Simulation summary

Within r²SCAN+D3(BJ), the C14 HfAl2 (10-10) surface in P6_3/mmc, No. 194 (d_slab = 4.5 Å) is found to have a surface energy of 2.1 J/m2.

the C14 Laves phase YRe2 (10-10) surface (d_slab = 4.7 Å) was studied in GGA-PBE, where its surface energy equals 2.1 J/m2.

the ordered GaP0.2As0.8 (11-20) surface in R3m, No. 160 (d_slab = 4.0 Å) was studied in DFT-LDA (remark: doubtful: it includes the strain energy of another functional's geometry), where its surface energy equals 0.7 J/m2.

The (110) surface of ZnTe in F-43m (10.6 Å film) was studied in CHGNet 0.3.0 (machine-learned potential), where its surface energy equals 0.1 J/m2. In the lab, it shows a surface energy of 0.56 J/m² ((110) face, fracture energy, fracture experiments).

Within PET-OMAD-S+D3(BJ) (machine-learned potential), the (110) surface of rock-salt AgCl in Fm-3m (9.6 Å film) is found to have a surface energy of 0.7 J/m2.

Within GGA-PBE, the (10-10) surface of wurtzite InP in P63mc (3.6 Å film) is found to have a surface energy of 0.4 J/m2. Experimentally, InP (F-43m) has a surface energy of 0.86 J/m² ((110) face, fracture surface energy).

Within GGA-PBE, the Ba1 I1 P1 (010) surface in Cc, No. 9 (d_slab = 12.7 Å) (remark: doubtful: the cells may differ in a second way, such as a distortion that only some of them made, so their differences needn't come from the stated change) is found to have a surface energy of -0.4 J/m2.

the inverse Heusler Cr2CoAl (110) surface (d_slab = 8.1 Å) was studied in MACE-MPA-0 (machine-learned potential), where its surface energy equals 2.1 J/m2.

Within r²SCAN, the Cd3 S3 Se2 Zn2 (11-20) surface in R3m, No. 160 (d_slab = 6.1 Å) is found to have a surface energy of 0.4 J/m2.

the ordered Ta0.25Nb0.75C (11-20) surface in R-3m, No. 166 (d_slab = 7.9 Å) was studied in r²SCAN (remark: doubtful: it includes the strain energy of another functional's geometry), where its surface energy equals 3.4 J/m2.

Within MS2, the Ga1 O4 P1 (100) surface in I-4, No. 82 (d_slab = 10.0 Å) (remark: doubtful: it includes the strain energy of another functional's geometry) is found to have a surface energy of 0.9 J/m2.

The (100) surface of Mg2CaSn2S5 in I4/mmm (4.0 Å film) was studied in PET-MAD-S 1.6 (machine-learned potential), where its surface energy equals 0.4 J/m2.